Computed values

TaNb2Hf2C5 (space group R3m) by SevenNet-l3i5 (machine-learned potential) => formation enthalpy -0.77 eV atom⁻¹
HgSrTe2 (space group R-3m) by PET-MAD-S 1.6 (machine-learned potential) => formation enthalpy -0.95 eV atom⁻¹
VCrCN (space group Cm) by PBE (remark: not the ground state; doubtful: it includes the strain energy of another functional's geometry) => formation enthalpy -0.53 eV atom⁻¹
PtSn3Se8 (space group P-3m1) by LDA (remark: doubtful: it includes the strain energy of another functional's geometry) => formation enthalpy -0.34 eV atom⁻¹